## NiCoSi₄ (R-3m, rhombohedral), +3% biaxial strain in the (10-10) plane
PBE results
a-axis length: 3.766 Å
lattice parameter c: 38.52 Å
density ρ: 4.723 g cm⁻³
average nearest-neighbour interatomic distance: 2.322 Å
shortest bond length from Co to its first coordination sphere: 2.308 Å
longest Co bond length in the first coordination shell: 2.376 Å

## CuNi₃Co₄ (Pmmm, orthorhombic), at 6 GPa
EAM (force field) results
volume: 10.8 Å^3/atom

## Cr3Si-type RhNb₃
PBE results
a-axis length: 5.160 Å
density ρ: 9.225 g cm⁻³
average nearest-neighbour interatomic distance: 2.656 Å
shortest bond length from Nb to its first coordination sphere: 2.580 Å
longest Nb bond length in the first coordination shell: 3.160 Å
measured: a = 5.132 Å (W3O type (cP8), polycrystal, X-ray diffraction)

## SrH₄O₃ (Pmc2₁, orthorhombic), +1.6% biaxial strain in the (100) plane
PBE+D3(BJ) results
volume: 9.5 Å^3/atom

## InYSc₄N₆ (Pm, monoclinic)
PET-OMAD-S (machine-learned potential) results
formation energy: -1.65 eV per atom

## ilmenite-type magnesium metastannate
PBEsol0 results
computed Eg (direct): 5.249 eV

## Ru2CoNi (P-6m2), on the lattice of Ru2PtNi
PBEsol results
average nearest-neighbour interatomic distance: 2.599 Å
average distance from the Co site to its 12 nearest neighbors: 2.634 Å

## Pt₄B₃ (C2/c, monoclinic), on the lattice of Ni4B3
LDA results
average DOS within approximately ±0.4 eV of the Fermi level: 0.215 states/eV per atom

## Ta₂SrBaO₆ (Amm2, orthorhombic), at 8 GPa
PBE results
volume: 13.0 Å^3/atom

## ordered In₀.₅Al₀.₅P (P-4m2, tetragonal), +0.5% biaxial strain in the (001) plane
GFN1-xTB (tight binding) results
E_strain: 0.314 meV atom⁻¹
average in-plane stress (tensile positive): 0.418 GPa

## ZrPtS4 (C2/m)
PBE+D3(BJ) results
formation energy: -0.95 eV per atom

## NiPdPt₂Si₄ (Pm, monoclinic)
WC results
average DOS within approximately ±0.2 eV of the Fermi level: 0.277 states/eV per atom

## Cd₃PAs (Cmme, orthorhombic)
AM05 results
volume: 24.6 Å^3/atom

## ordered Mg₀.₁₂₅Zn₀.₈₇₅O (Pm, monoclinic), +1.6% uniaxial strain along [010], other dimensions held
LDA results
computed Eg (direct): 1.014 eV

## AlIn₂P₂As (P3m1, trigonal), +1.5% biaxial strain in the (0001) plane
PBE results
volume: 26.0 Å^3/atom

## Rb2Mg8YLuSb8 (C2/m), +2% biaxial strain in the (001) plane
TPSS results
harmonic mean of the directional hole effective masses: 0.231 mₑ